Relaxed structures from a DFT study of an N dangling bond (backed by three Al) near the interface of Al2O3 on Al0.25Ga0.75N(0001)

They can include metastable forms and reference structures, such as a clean host or a free molecule. Learned potentials proposed many of the starting structures, and made any amorphous part.

A reaction's end (Al71Ga56H6N75O79), relaxed in r2SCAN:
287
Lattice="11.4785 0 0 -0.4415 11.47 0 -0.3357 -0.4538 23.5157" pbc="T T T"
N 3.491 0.888 0.014
N 5.58 3.175 0.029
N 8.741 2.403 0.15
N 2.532 4.003 0.128
N 10.972 4.809 0.149
N 7.843 5.483 0.072
N 0.797 10.095 0.064
N 0.358 1.686 0.202
N 4.697 6.3 0.226
N 6.915 8.585 0.182
N 1.735 7.089 0.291
N 10.037 7.844 0.323
N 3.94 9.333 0.267
N 9.108 10.921 0.321
N 6.537 0.161 0.355
Al 5.169 1.458 0.735
Ga 2.184 2.181 0.727
Ga 7.354 3.714 0.685
Ga 10.49 3.016 0.766
Ga 4.323 4.465 0.772
Ga 1.237 5.263 0.831
Ga 9.567 6.002 0.814
Ga 6.538 6.754 0.781
Ga 2.558 10.629 0.765
Ga 10.951 11.34 0.804
Al 8.292 0.724 0.886
Al 3.479 7.583 0.867
Ga 0.348 8.356 0.854
Ga 8.66 9.089 0.894
Al 5.663 9.828 0.87
N 5.166 1.395 2.677
N 2.151 2.17 2.703
N 10.516 2.972 2.715
N 7.396 3.721 2.689
N 4.316 4.489 2.731
N 6.52 6.796 2.739
N 3.393 7.563 2.749
N 2.547 10.671 2.727
N 10.944 11.373 2.749
N 8.242 0.686 2.763
N 1.244 5.307 2.777
N 9.609 6.014 2.769
N 0.389 8.308 2.797
N 8.72 9.091 2.813
N 5.657 9.888 2.755
Al 6.501 0.184 3.338
Al 3.439 0.933 3.342
Ga 5.638 3.193 3.325
Ga 0.364 1.697 3.358
Ga 8.734 2.476 3.36
Ga 2.549 3.974 3.352
Ga 10.949 4.75 3.386
Ga 7.829 5.499 3.359
Ga 4.75 6.284 3.356
Al 1.679 7.05 3.387
Ga 10.064 7.808 3.384
Ga 6.95 8.576 3.408
Ga 3.865 9.368 3.356
Ga 0.803 10.117 3.398
Ga 9.161 10.89 3.394
N 6.52 0.179 5.241
N 3.404 0.896 5.258
N 0.312 1.721 5.316
N 8.784 2.476 5.318
N 5.645 3.213 5.283
N 2.543 3.975 5.303
N 10.927 4.705 5.346
N 7.81 5.542 5.314
N 4.794 6.314 5.314
N 1.662 7.037 5.282
N 10.033 7.838 5.335
N 3.838 9.388 5.306
N 0.824 10.127 5.345
N 9.171 10.837 5.347
N 6.989 8.56 5.359
Ga 8.284 0.679 5.926
Ga 5.175 1.428 5.904
Ga 2.097 2.19 5.949
Ga 7.415 3.732 5.92
Ga 4.32 4.505 5.894
Ga 9.604 6.025 5.921
Al 6.53 6.804 5.91
Ga 3.428 7.581 5.919
Ga 0.344 8.328 5.94
Al 8.734 9.085 5.932
Ga 5.633 9.868 5.915
Al 2.549 10.632 5.928
Ga 11.388 -0.083 5.963
Al 10.504 2.957 5.95
Ga 1.222 5.255 5.954
N 4.271 4.494 7.834
N 6.535 6.805 7.798
N 8.755 9.097 7.827
N 2.567 10.607 7.828
N -0.057 -0.052 7.921
N 8.286 0.704 7.886
N 5.161 1.444 7.854
N 2.059 2.227 7.926
N 10.499 2.903 7.861
N 7.441 3.697 7.873
N 1.253 5.225 7.929
N 9.619 6.011 7.864
N 3.433 7.623 7.871
N 0.348 8.316 7.889
N 5.586 9.875 7.864
Ga 5.63 3.234 8.44
Ga 4.76 6.298 8.413
Ga 6.964 8.616 8.439
Ga 6.503 0.192 8.503
Ga 3.396 0.921 8.513
Al 0.332 1.688 8.544
Al 8.75 2.446 8.465
Al 2.574 3.969 8.48
Ga 10.908 4.718 8.506
Ga 7.842 5.521 8.468
Ga 1.68 7.052 8.508
Ga 10.058 7.792 8.508
Al 3.857 9.378 8.472
Ga 0.809 10.095 8.538
Ga 9.195 10.883 8.501
N 4.769 6.278 10.331
N 8.778 2.464 10.35
N 5.605 3.269 10.377
N 2.654 3.979 10.391
N 7.815 5.532 10.416
N 6.941 8.694 10.373
N 3.856 9.414 10.37
N 9.215 10.882 10.448
N 6.461 0.204 10.465
N 3.368 0.89 10.483
N 0.304 1.681 10.493
N 10.877 4.694 10.478
N 1.694 7.029 10.482
N 10.063 7.757 10.455
N 0.852 10.045 10.504
Ga 7.406 3.713 10.919
Ga 1.236 5.199 10.89
Ga 5.123 1.514 11.031
Al 10.459 2.928 11.046
Al 4.385 4.561 10.984
Ga 6.505 6.86 10.954
Ga 3.496 7.596 10.972
Ga 8.749 9.105 11
Al 5.599 9.904 10.984
Ga 8.28 0.681 11.066
Ga 2.084 2.23 11.066
Ga 0.341 8.257 11.145
Al 2.555 10.6 11.115
Ga -0.059 -0.183 11.184
Ga 9.542 6.006 11.173
H 8.31 0.684 12.6
O 4.742 4.764 12.743
O 1.162 4.992 12.72
O 6.606 7.328 12.72
O 5.352 9.891 12.725
O 4.73 2.03 12.848
O 7.337 3.364 12.754
O 3.874 7.471 12.775
O 9.071 8.956 12.822
O 10.406 2.974 12.871
O 2.601 10.791 12.913
O 1.865 2.427 12.986
O 9.01 6.099 13.006
O 0.234 7.878 13.049
O -0.239 10.73 12.987
Al 5.689 3.391 13.625
Al 8.164 7.636 13.551
Al 8.763 2.845 13.746
Al 0.51 3.566 13.672
Al 5.329 8.272 13.689
Al 3.982 6.023 13.8
Al 0.831 6.373 13.784
Al 4.183 10.715 13.818
Al 10.581 9.197 13.942
Al 3.313 2.177 13.985
Al 1.14 11.173 14.191
O 8.681 1.278 14.623
O -0.366 5.343 14.596
O 2.4 6.172 14.652
O 6.968 8.546 14.747
O 5.528 0.398 14.808
O 4.136 3.555 14.836
Al 9.331 5.695 14.798
O 5.103 6.759 14.911
O 4.249 9.29 14.854
O 3.072 0.718 15.009
O 9.597 7.594 14.986
O 0.422 0.81 15.055
O 6.672 2.906 15.09
O 9.024 3.942 15.055
O 0.755 9.664 15.12
O 9.479 10.188 15.111
Al 10.155 0.442 15.261
Al 7.031 1.081 15.43
O 0.862 3.354 15.405
O 7.521 5.841 15.519
Al 8.008 9.53 15.83
Al 6.508 7.224 16.005
Al 7.492 4.131 16.18
Al 4.492 0.757 16.348
Al -0.12 4.736 16.334
Al 2.342 6.354 16.42
O 7.265 10.998 16.383
Al 4.024 9.023 16.542
Al 0.545 1.926 16.554
Al 4.341 3.873 16.579
O 2.505 8.104 16.725
O 10.3 1.265 16.792
O 9.739 5.688 16.817
Al 0.992 9.128 16.771
O 0.725 6.146 16.875
Al 9.65 7.471 16.907
O 6.138 1.314 17.038
O 7.984 8.166 16.98
O 3.816 2.278 17.134
O 5.924 4.423 17.224
O 5.306 7.944 17.207
O 3.251 5.114 17.28
O 10.808 8.784 17.29
O 3.921 10.656 17.276
O -0.219 3.398 17.547
O 8.479 3.698 17.664
Al 7.154 0.249 17.913
Al 9.59 2.376 17.95
O 1.503 1.324 17.992
O 1.568 9.818 18.366
O 8.458 1.092 18.647
Al 9.077 5.244 18.559
Al 3.264 2.243 18.813
O 9.718 7.131 18.86
Al 5.05 7.568 18.924
Al 5.886 4.55 19.045
Al 10.273 9.209 18.964
O 5.885 10.62 19.027
Al 1.508 -0.078 19.102
O 2.093 3.593 19.209
Al 2.913 5.222 19.237
O 3.726 8.713 19.241
O 8.673 10.014 19.183
Al 4.051 10.546 19.183
O -0.646 10.928 19.182
Al 0.258 3.37 19.337
O 4.629 5.911 19.277
O 1.682 6.566 19.348
O 3.401 0.535 19.467
O 10.525 2.07 19.489
O 4.777 3.206 19.54
O 10.66 4.865 19.466
Al 1.937 8.364 19.525
Al 9.824 0.387 19.557
O 7.526 5.106 19.574
Al -0.182 6.582 19.678
Al 7.112 9.537 19.684
O 6.487 7.951 19.792
O 0.115 8.437 19.938
O 1.567 -0.338 21.019
H 6.326 -0.101 21.225
H 6.522 0.613 21.195
O 6.852 2.427 21.191
O 0.546 3.529 21.223
O 3.019 5.053 21.18
O 3.92 10.5 21.169
O 9.262 0.532 21.286
O 3.408 2.215 21.433
Al 5.216 2.955 21.428
O 5.747 4.772 21.436
O 2.025 8.568 21.353
Al 3.168 0.383 21.542
O 9.029 3.829 21.492
Al 7.578 4.995 21.501
O 10.847 6.311 21.458
O 7.263 9.607 21.462
O 8.022 6.807 21.605
O 4.799 7.577 21.598
O 10.019 9.196 21.616
Al 0.46 9.516 21.626
Al 6.621 7.948 21.744
Al 8.431 2.123 21.775
Al 2.235 3.559 21.759
Al 10.645 4.509 21.762
Al 4.42 5.852 21.876
Al 3.64 8.916 21.919
Al 9.62 7.453 22.008
Al 8.734 10.388 22.016
H 0.018 1.213 22.695
H 6.239 -0.314 22.847
H 1.366 6.654 22.785

A reaction's end (Al71Ga56H6N75O79), relaxed in r2SCAN:
287
Lattice="11.4785 0 0 -0.4415 11.47 0 -0.3357 -0.4538 23.5157" pbc="T T T"
N 3.491 0.888 0.015
N 5.58 3.175 0.031
N 2.533 4.003 0.129
N 10.973 4.809 0.15
N 7.843 5.483 0.074
N 0.797 10.094 0.065
N 0.359 1.686 0.202
N 8.741 2.403 0.151
N 4.697 6.3 0.227
N 6.915 8.585 0.183
N 1.735 7.088 0.292
N 10.037 7.843 0.324
N 3.941 9.333 0.268
N 9.108 10.921 0.322
N 6.537 0.16 0.356
Al 5.17 1.458 0.737
Ga 2.184 2.181 0.728
Ga 7.354 3.714 0.686
Ga 10.49 3.016 0.767
Ga 4.324 4.465 0.774
Ga 1.238 5.263 0.832
Ga 9.567 6.001 0.815
Ga 6.538 6.754 0.782
Ga 2.559 10.629 0.766
Ga 10.951 11.34 0.805
Al 8.292 0.724 0.887
Al 3.479 7.582 0.869
Ga 0.348 8.356 0.855
Ga 8.661 9.089 0.896
Al 5.664 9.828 0.871
N 5.166 1.395 2.679
N 2.151 2.17 2.704
N 10.517 2.972 2.716
N 7.396 3.721 2.69
N 4.316 4.488 2.732
N 6.521 6.795 2.74
N 2.548 10.671 2.728
N 10.944 11.373 2.749
N 8.243 0.685 2.764
N 1.244 5.306 2.778
N 9.609 6.014 2.77
N 3.393 7.563 2.751
N 0.389 8.307 2.798
N 8.72 9.091 2.814
N 5.658 9.888 2.756
Al 6.502 0.183 3.34
Al 3.44 0.933 3.343
Ga 5.639 3.193 3.327
Ga 0.364 1.697 3.359
Ga 8.735 2.476 3.361
Ga 2.55 3.974 3.353
Ga 10.95 4.75 3.387
Ga 7.829 5.499 3.36
Ga 4.75 6.283 3.357
Al 1.679 7.049 3.388
Ga 10.064 7.808 3.385
Ga 6.95 8.576 3.409
Ga 3.866 9.368 3.357
Ga 0.803 10.116 3.399
Ga 9.161 10.89 3.395
N 6.521 0.178 5.242
N 3.404 0.896 5.259
N 0.312 1.721 5.317
N 8.784 2.475 5.319
N 5.645 3.213 5.284
N 2.544 3.975 5.304
N 10.927 4.705 5.347
N 7.81 5.542 5.315
N 4.794 6.313 5.315
N 1.663 7.037 5.284
N 10.033 7.838 5.337
N 3.838 9.388 5.307
N 0.824 10.127 5.346
N 9.171 10.837 5.348
N 6.989 8.56 5.361
Ga 8.284 0.679 5.927
Ga 5.176 1.428 5.905
Ga 2.098 2.19 5.95
Ga 7.416 3.732 5.921
Ga 4.32 4.505 5.895
Ga 9.605 6.025 5.923
Al 6.53 6.804 5.912
Ga 3.428 7.581 5.92
Ga 0.344 8.327 5.941
Al 8.734 9.085 5.933
Ga 5.633 9.868 5.917
Al 2.549 10.632 5.93
Ga 11.388 -0.083 5.964
Al 10.505 2.957 5.952
Ga 1.222 5.254 5.955
N 4.271 4.494 7.835
N 6.535 6.805 7.799
N 8.755 9.096 7.829
N 2.568 10.606 7.829
N -0.057 -0.052 7.923
N 8.287 0.704 7.887
N 5.161 1.444 7.856
N 2.059 2.227 7.927
N 10.5 2.902 7.863
N 7.441 3.697 7.874
N 1.253 5.224 7.931
N 9.619 6.011 7.865
N 3.434 7.622 7.872
N 0.348 8.315 7.89
N 5.586 9.874 7.866
Ga 5.63 3.234 8.442
Ga 4.76 6.298 8.415
Ga 6.964 8.616 8.44
Ga 6.503 0.191 8.504
Ga 3.397 0.921 8.514
Al 0.332 1.687 8.545
Al 8.75 2.446 8.467
Al 2.574 3.968 8.482
Ga 10.908 4.718 8.507
Ga 7.842 5.521 8.469
Ga 1.68 7.052 8.509
Ga 10.059 7.791 8.509
Al 3.857 9.378 8.473
Ga 0.809 10.094 8.54
Ga 9.195 10.883 8.503
N 4.769 6.277 10.333
N 8.778 2.463 10.352
N 5.606 3.269 10.378
N 2.655 3.979 10.392
N 7.815 5.532 10.418
N 6.941 8.694 10.374
N 3.856 9.414 10.371
N 9.216 10.882 10.449
N 6.461 0.204 10.467
N 3.368 0.89 10.484
N 0.304 1.681 10.495
N 10.877 4.694 10.479
N 1.694 7.028 10.484
N 10.063 7.756 10.456
N 0.853 10.044 10.505
Ga 7.407 3.712 10.921
Ga 1.236 5.199 10.892
Ga 5.124 1.514 11.032
Al 10.459 2.928 11.047
Al 4.385 4.561 10.985
Ga 6.505 6.86 10.956
Ga 3.496 7.596 10.974
Ga 8.749 9.105 11.001
Al 5.599 9.903 10.986
Ga 8.281 0.681 11.068
Ga 2.084 2.229 11.067
Ga 0.341 8.256 11.146
Al 2.555 10.6 11.116
Ga -0.059 -0.183 11.185
Ga 9.542 6.005 11.174
H 8.312 0.684 12.602
O 4.743 4.764 12.745
O 1.162 4.991 12.722
O 6.605 7.329 12.722
O 5.351 9.892 12.726
O 4.731 2.029 12.85
O 7.337 3.364 12.755
O 3.874 7.47 12.777
O 9.071 8.956 12.823
O 10.407 2.974 12.873
O 2.6 10.79 12.913
O 1.866 2.425 12.988
O 9.01 6.099 13.007
O -0.239 10.73 12.989
O 0.234 7.877 13.05
Al 5.69 3.39 13.626
Al 8.164 7.637 13.553
Al 8.764 2.845 13.748
Al 0.511 3.565 13.673
Al 5.328 8.273 13.691
Al 3.982 6.023 13.802
Al 0.831 6.372 13.786
Al 4.182 10.716 13.821
Al 10.581 9.196 13.944
Al 3.314 2.175 13.986
Al 1.141 11.171 14.192
O 8.683 1.278 14.624
O -0.366 5.344 14.598
O 2.4 6.171 14.653
O 6.968 8.546 14.749
O 5.531 0.397 14.809
O 4.137 3.553 14.837
Al 9.331 5.695 14.799
O 5.103 6.76 14.913
O 4.248 9.291 14.856
O 3.076 0.714 15.008
O 9.597 7.594 14.988
O 0.424 0.809 15.057
O 6.674 2.906 15.092
O 9.025 3.942 15.057
O 0.755 9.662 15.121
O 9.48 10.188 15.113
Al 10.157 0.442 15.263
Al 7.034 1.08 15.432
O 0.861 3.353 15.406
O 7.521 5.841 15.52
Al 8.008 9.53 15.832
Al 6.508 7.224 16.006
Al 7.493 4.131 16.182
Al -0.12 4.736 16.336
Al 4.494 0.756 16.35
Al 2.342 6.353 16.422
O 7.267 10.999 16.386
Al 4.024 9.022 16.544
Al 0.546 1.926 16.556
Al 4.342 3.872 16.581
O 2.506 8.103 16.727
O 10.301 1.265 16.793
O 9.739 5.688 16.819
Al 0.992 9.127 16.773
O 0.726 6.146 16.878
Al 9.65 7.471 16.909
O 6.14 1.313 17.04
O 7.985 8.166 16.982
O 3.817 2.277 17.135
O 5.924 4.423 17.225
O 5.306 7.944 17.209
O 3.251 5.113 17.281
O 10.809 8.784 17.291
O 3.922 10.656 17.278
O -0.219 3.399 17.549
O 8.48 3.698 17.665
Al 7.156 0.249 17.915
O 1.504 1.324 17.994
Al 9.591 2.376 17.952
O 1.569 9.817 18.367
O 8.459 1.092 18.65
Al 9.077 5.244 18.56
Al 3.264 2.242 18.814
O 9.719 7.132 18.862
Al 5.051 7.567 18.926
Al 5.887 4.549 19.046
Al 10.273 9.208 18.966
O 5.886 10.62 19.029
Al 1.508 -0.078 19.104
O 2.093 3.593 19.21
Al 2.913 5.222 19.238
O 3.726 8.712 19.242
O 8.674 10.015 19.186
Al 4.052 10.546 19.185
O -0.645 10.928 19.183
Al 0.259 3.371 19.338
O 4.629 5.911 19.278
O 1.682 6.566 19.35
O 3.402 0.535 19.469
O 10.527 2.069 19.491
O 4.778 3.205 19.541
O 10.659 4.865 19.469
Al 1.937 8.364 19.527
Al 9.826 0.387 19.559
O 7.526 5.106 19.575
Al -0.181 6.582 19.68
Al 7.113 9.536 19.685
O 6.488 7.951 19.793
O 0.116 8.437 19.94
O 1.568 -0.338 21.02
H 6.309 -0.097 21.223
H 6.518 0.614 21.198
O 6.852 2.427 21.193
O 0.547 3.53 21.225
O 3.019 5.052 21.181
O 3.92 10.499 21.171
O 9.263 0.532 21.288
O 3.408 2.215 21.435
Al 5.216 2.955 21.429
O 5.748 4.772 21.437
O 2.025 8.567 21.354
Al 3.169 0.383 21.543
O 9.029 3.829 21.494
Al 7.578 4.995 21.502
O 10.847 6.312 21.459
O 7.262 9.608 21.463
O 8.022 6.807 21.607
O 4.8 7.576 21.599
O 10.019 9.196 21.617
Al 0.461 9.516 21.627
Al 6.621 7.948 21.745
Al 8.431 2.123 21.777
Al 2.235 3.559 21.761
Al 10.645 4.51 21.762
Al 4.42 5.851 21.877
Al 3.64 8.915 21.92
Al 9.62 7.453 22.009
Al 8.734 10.388 22.017
H 0.02 1.212 22.696
H 6.239 -0.315 22.848
H 1.366 6.655 22.787

A reaction's end (Al71Ga56H6N75O79), relaxed in r2SCAN:
287
Lattice="11.4785 0 0 -0.4415 11.47 0 -0.3357 -0.4538 23.5157" pbc="T T T"
N 3.491 0.888 0.015
N 5.58 3.175 0.031
N 2.532 4.002 0.13
N 10.972 4.809 0.15
N 7.843 5.482 0.074
N 0.797 10.094 0.065
N 0.358 1.686 0.203
N 8.741 2.403 0.151
N 4.697 6.299 0.227
N 6.915 8.584 0.183
N 1.735 7.088 0.292
N 10.037 7.843 0.324
N 3.94 9.333 0.268
N 9.108 10.92 0.322
N 6.536 0.16 0.357
Al 5.169 1.458 0.737
Ga 2.184 2.181 0.729
Ga 7.354 3.714 0.686
Ga 10.49 3.016 0.767
Ga 4.323 4.465 0.774
Ga 1.237 5.263 0.832
Ga 9.567 6.001 0.815
Ga 6.538 6.754 0.782
Ga 2.558 10.629 0.767
Ga 10.951 11.34 0.805
Al 8.292 0.723 0.887
Al 3.479 7.582 0.869
Ga 0.348 8.355 0.855
Ga 8.66 9.089 0.896
Al 5.663 9.827 0.872
N 5.166 1.395 2.679
N 2.151 2.169 2.705
N 10.516 2.972 2.716
N 7.396 3.721 2.69
N 4.315 4.488 2.732
N 6.52 6.795 2.74
N 2.547 10.671 2.728
N 8.242 0.685 2.765
N 1.244 5.306 2.778
N 9.609 6.014 2.771
N 3.392 7.562 2.751
N 0.389 8.307 2.798
N 8.72 9.091 2.815
N 5.657 9.888 2.757
N 10.944 11.372 2.75
Al 6.502 0.183 3.34
Al 3.439 0.933 3.343
Ga 5.638 3.192 3.327
Ga 0.364 1.697 3.36
Ga 8.734 2.475 3.361
Ga 2.549 3.974 3.354
Ga 10.949 4.75 3.388
Ga 7.829 5.498 3.36
Ga 4.75 6.283 3.358
Al 1.678 7.049 3.388
Ga 10.064 7.807 3.385
Ga 6.95 8.575 3.41
Ga 3.865 9.367 3.358
Ga 0.803 10.116 3.4
Ga 9.161 10.89 3.395
N 6.52 0.178 5.242
N 3.403 0.895 5.259
N 0.312 1.72 5.318
N 8.784 2.475 5.319
N 5.644 3.212 5.285
N 2.543 3.974 5.305
N 10.927 4.705 5.347
N 7.81 5.542 5.315
N 4.794 6.313 5.315
N 1.662 7.036 5.284
N 10.033 7.838 5.337
N 3.837 9.388 5.308
N 0.824 10.126 5.346
N 9.171 10.837 5.348
N 6.988 8.559 5.361
Ga 8.284 0.679 5.928
Ga 5.175 1.428 5.905
Ga 7.415 3.731 5.922
Ga 4.32 4.505 5.895
Ga 9.604 6.025 5.923
Al 6.53 6.804 5.912
Ga 3.428 7.58 5.921
Ga 0.344 8.327 5.942
Al 8.733 9.084 5.934
Ga 5.633 9.867 5.917
Al 2.549 10.632 5.93
Ga 11.387 -0.083 5.965
Ga 2.097 2.19 5.95
Al 10.504 2.957 5.952
Ga 1.222 5.254 5.955
N 4.271 4.493 7.836
N 6.535 6.805 7.8
N 8.755 9.096 7.829
N 2.567 10.606 7.83
N -0.057 -0.052 7.923
N 8.286 0.704 7.888
N 5.161 1.444 7.856
N 2.059 2.226 7.928
N 10.499 2.902 7.863
N 7.441 3.697 7.875
N 1.253 5.224 7.931
N 9.619 6.01 7.866
N 3.433 7.622 7.873
N 0.348 8.315 7.89
N 5.586 9.874 7.866
Ga 5.63 3.234 8.442
Ga 4.759 6.297 8.415
Ga 6.964 8.616 8.441
Ga 6.503 0.191 8.505
Ga 3.396 0.921 8.514
Al 0.331 1.687 8.546
Al 8.75 2.446 8.467
Al 2.574 3.968 8.482
Ga 10.908 4.718 8.508
Ga 7.842 5.521 8.47
Ga 1.679 7.052 8.509
Ga 10.058 7.791 8.509
Al 3.856 9.377 8.474
Ga 0.809 10.094 8.54
Ga 9.195 10.883 8.503
N 4.769 6.277 10.334
N 8.777 2.463 10.352
N 5.605 3.269 10.379
N 2.654 3.979 10.393
N 7.814 5.532 10.418
N 6.94 8.694 10.375
N 3.856 9.414 10.371
N 9.215 10.882 10.45
N 6.461 0.204 10.467
N 3.368 0.889 10.485
N 0.303 1.681 10.495
N 10.877 4.694 10.48
N 1.693 7.028 10.484
N 10.063 7.756 10.456
N 0.852 10.044 10.506
Ga 7.406 3.712 10.921
Ga 1.236 5.199 10.892
Ga 5.124 1.513 11.033
Al 10.459 2.928 11.048
Al 4.384 4.561 10.986
Ga 6.505 6.86 10.956
Ga 3.496 7.596 10.974
Ga 8.748 9.104 11.002
Al 5.599 9.903 10.987
Ga 8.28 0.681 11.068
Ga 2.084 2.229 11.068
Ga 0.34 8.256 11.146
Al 2.554 10.599 11.117
Ga -0.059 -0.184 11.186
Ga 9.542 6.005 11.175
H 8.31 0.684 12.602
O 4.742 4.763 12.745
O 1.162 4.991 12.722
O 6.604 7.329 12.723
O 5.35 9.892 12.727
O 7.337 3.363 12.756
O 3.874 7.471 12.777
O 9.071 8.956 12.824
O 4.731 2.028 12.85
O 10.406 2.974 12.873
O 2.599 10.789 12.914
O 1.866 2.425 12.988
O 9.009 6.099 13.008
O -0.24 10.73 12.989
O 0.234 7.877 13.051
Al 5.689 3.39 13.627
Al 8.163 7.637 13.554
Al 8.764 2.845 13.748
Al 0.511 3.565 13.674
Al 5.327 8.274 13.691
Al 3.982 6.023 13.802
Al 0.831 6.372 13.786
Al 4.181 10.717 13.822
Al 10.58 9.196 13.944
Al 3.314 2.175 13.987
Al 1.141 11.17 14.192
O 8.683 1.278 14.625
O -0.367 5.344 14.598
O 2.4 6.171 14.654
O 6.967 8.546 14.75
O 5.532 0.397 14.811
O 4.137 3.553 14.838
Al 9.331 5.695 14.8
O 5.102 6.76 14.913
O 4.247 9.291 14.857
O 3.077 0.713 15.008
O 9.597 7.594 14.989
O 0.425 0.808 15.058
O 6.674 2.906 15.092
O 9.025 3.942 15.057
O 0.755 9.661 15.121
O 9.48 10.187 15.113
Al 10.157 0.442 15.264
Al 7.034 1.08 15.433
O 0.861 3.353 15.407
O 7.521 5.841 15.521
Al 8.008 9.53 15.832
Al 6.507 7.224 16.006
Al 7.493 4.131 16.182
Al -0.12 4.736 16.336
Al 4.495 0.756 16.351
Al 2.342 6.353 16.422
O 7.267 10.999 16.386
Al 4.024 9.022 16.544
Al 0.546 1.926 16.557
Al 4.342 3.872 16.581
O 2.506 8.102 16.727
O 10.301 1.265 16.794
O 9.739 5.688 16.819
Al 0.992 9.126 16.773
O 0.725 6.146 16.878
Al 9.649 7.471 16.909
O 6.14 1.314 17.041
O 7.984 8.166 16.982
O 3.817 2.276 17.136
O 5.924 4.423 17.226
O 5.306 7.944 17.209
O 3.251 5.112 17.282
O 10.808 8.784 17.291
O 3.923 10.656 17.279
O -0.219 3.399 17.549
O 8.48 3.698 17.666
Al 7.156 0.248 17.916
O 1.504 1.324 17.995
Al 9.591 2.376 17.952
O 1.568 9.817 18.367
Al 9.077 5.244 18.561
O 8.459 1.092 18.65
Al 3.263 2.242 18.814
O 9.718 7.131 18.862
Al 5.05 7.567 18.926
Al 5.886 4.549 19.047
Al 10.274 9.209 18.965
O 5.887 10.62 19.03
Al 1.509 -0.078 19.104
O 2.093 3.593 19.211
Al 2.913 5.221 19.238
O 3.726 8.712 19.243
O 8.674 10.015 19.185
Al 4.053 10.546 19.186
O -0.645 10.928 19.184
Al 0.259 3.37 19.339
O 4.629 5.911 19.278
O 1.682 6.565 19.35
O 3.402 0.534 19.47
O 10.526 2.07 19.492
O 4.777 3.205 19.541
O 10.659 4.865 19.469
Al 1.937 8.364 19.527
Al 9.826 0.387 19.559
O 7.526 5.105 19.575
Al -0.181 6.582 19.68
Al 7.114 9.535 19.684
O 6.488 7.95 19.793
O 0.115 8.437 19.94
O 1.568 -0.338 21.021
H 6.315 -0.1 21.226
H 6.52 0.612 21.197
O 6.852 2.426 21.193
O 0.547 3.529 21.225
O 3.019 5.052 21.181
O 3.92 10.499 21.171
O 9.262 0.532 21.288
O 3.408 2.215 21.435
Al 5.216 2.954 21.429
O 5.748 4.772 21.437
O 2.025 8.567 21.354
Al 3.169 0.383 21.544
O 9.028 3.829 21.493
Al 7.578 4.995 21.502
O 10.847 6.311 21.46
O 7.263 9.606 21.462
O 8.022 6.807 21.607
O 4.799 7.576 21.599
O 10.019 9.196 21.618
Al 0.461 9.516 21.627
Al 6.621 7.948 21.745
Al 8.431 2.123 21.777
Al 2.235 3.559 21.761
Al 10.645 4.51 21.762
Al 4.42 5.851 21.877
Al 3.64 8.915 21.921
Al 9.62 7.453 22.009
Al 8.734 10.388 22.017
H 0.019 1.212 22.696
H 6.237 -0.316 22.849
H 1.366 6.654 22.787
